DFT results

single-layer α-In2Se3, uniform polarization reversal at fixed lattice, starting with the fourfold metal below and sixfold above, s is the path length over all atoms by r²SCAN+rVV10 (remark: not checked against measurements) -> energy relative to the start at s = 0.27 Å 3.6 meV per 5-atom cell, energy relative to the start at s = 0.55 Å 12.5 meV per 5-atom cell, energy relative to the start at s = 0.83 Å 23.6 meV per 5-atom cell, energy relative to the start at s = 1.12 Å 32.8 meV per 5-atom cell, energy relative to the start at s = 1.41 Å 36.1 meV per 5-atom cell, energy relative to the start at s = 1.69 Å 33.2 meV per 5-atom cell